[PBEsol] Ni5Ge3 (C2/c), external pressure of 20 GPa: longest distance from Ge to its first shell of neighbours = 2.626 Å, change in volume = -8.482 %